Computed values

Mo2Nb3W (Cm) by r2SCAN+SOC -> average DOS within approximately ±0.2 eV of the Fermi level 0.605 states/eV per atom
(100) CoNiPt2 surface (I4/mmm), slab thickness = 9.4 Å by DFT-LDA -> average DOS within approximately ±0.2 eV of the Fermi level 1.510 states/eV per atom, near-EF spin polarization -56.86 %, maximum site-projected spin moment 1.953 μB
YMn4Si2 (Cmmm), (110) surface, 14.7 Å film by DFT-LDA -> average DOS within approximately ±0.2 eV of the Fermi level 0.853 states/eV per atom
(110) HfPdZn2 surface (F-43m), slab thickness = 8.9 Å by GGA-PBEsol -> average DOS within approximately ±0.2 eV of the Fermi level 0.651 states/eV per atom